Computed values

| formula | symmetry | method | Bader partial charge averaged over Ba sites [e] | Bader partial charge averaged over Ti sites [e] | Bader partial charge averaged over Se sites [e] |
|---|---|---|---|---|---|
| orthorhombic BaTiSe3 (barium titanium selenide) | C222_1, orthorhombic | r2SCAN+rVV10 | 1.52 | 1.68 | -1.07 |